{"compound": "ordered Mg0.25Cd0.75Te", "space_group": "P-43m", "method": "r²SCAN+rVV10", "nearest neighbours (Mg–Te) [Å]": 2.78, "nearest neighbours (Cd–Te) [Å]": 2.82}
{"compound": "rock-salt TmAs", "space_group": "Fm-3m", "method": "DFT-r2SCAN", "nearest neighbours (Tm–As) [Å]": 2.86}
{"compound": "BaCuP", "space_group": "P63/mmc", "method": "DFT-r2SCAN", "nearest neighbours (Cu–P) [Å]": 2.42, "nearest neighbours (Ba–Cu) [Å]": 3.34}
{"compound": "Ca6AgAu2", "space_group": "Immm", "method": "DFT-r2SCAN", "nearest neighbours (Ca–Au) [Å]": 2.95, "nearest neighbours (Ag–Au) [Å]": 3.13, "nearest neighbours (Ca–Ag) [Å]": 3.29}
{"compound": "CaLaNi2", "space_group": "R3m", "method": "r²SCAN+rVV10", "nearest neighbours (Ni–Ni) [Å]": 2.32, "nearest neighbours (La–Ni) [Å]": 2.92, "nearest neighbours (Ca–Ni) [Å]": 3.02}
{"compound": "BaSnF6", "space_group": "R-3", "method": "DFT-r2SCAN", "nearest neighbours (Sn–F) [Å]": 1.97, "nearest neighbours (Ba–F) [Å]": 2.80}
{"compound": "Ga2TeSe2", "space_group": "I41md", "method": "r²SCAN+rVV10", "nearest neighbours (Ga–Se) [Å]": 2.41, "nearest neighbours (Ga–Te) [Å]": 2.57}
{"compound": "HfS2Cl2", "space_group": "C2/m", "method": "r²SCAN+rVV10", "nearest neighbours (S–S) [Å]": 2.07, "nearest neighbours (Hf–Cl) [Å]": 2.53}